First-principles data

| Crystal | Symmetry | Functional | Shear modulus [GPa] | Young's modulus [GPa] |
|---|---|---|---|---|
| Li4Ni3Ti3Sb2O16 | C2 | r2SCAN+U | 65 | 165 |
| K2PdTe2 | Immm | r²SCAN | 11 | 28 |
| NiPt3O6 | Cmmm | r2SCAN+U | 75 | 202 |
| Tl2CuAsO4 | P21 | r²SCAN | 8 | 21 |
| CdAlSbTe | Pmn21 | r2SCAN+rVV10 | 21 | 55 |
| ZrTe4 | P21/m | r²SCAN | 12 | 29 |
| Li2Pt3Ge | P4332 | r²SCAN | 52 | 137 |
| Ba3CoN3 | P63/m | r²SCAN | 19 | 48 |
| bismuth diselenide (BiSe2) | C2/m | r2SCAN+D4 | 14 | 36 |
| SmPdCd | P-62m | r²SCAN | 26 | 70 |
| BiAlTeO6 | P-31c | r²SCAN | 78 | 200 |
| MnGe2Te4 | R-3m | r²SCAN | 16 | 40 |
| La2Cu5Ge3 | P4mm | r²SCAN | 44 | 115 |
| Zr6MoZn5 | Cmmm | r²SCAN | 45 | 120 |
| Y2Pt3Ga5 | Cmc21 | r²SCAN | 43 | 114 |
| Sm2InTe | P4/mmm | r²SCAN | 25 | 66 |
| MgHfPd | P4/nmm | r²SCAN | 46 | 119 |
| SrAg2SnS4 | I222 | r²SCAN | 15 | 41 |
| K2Ca2Si2O7 | P-31m | r²SCAN | 53 | 136 |
| barium tantalum gallium silicate (Ba3Ga3TaSi2O14) | P321 | r²SCAN | 49 | 126 |
| Y3AlSe6 | Cmc21 | r²SCAN | 27 | 71 |
| KCeAuS3 | Cmcm | r2SCAN+rVV10 | 21 | 53 |
| AgPt2Se3 | P-3m1 | r2SCAN+rVV10 | 26 | 69 |
| Mg2Cd2TeSe3 | Cm | r2SCAN+rVV10 | 15 | 41 |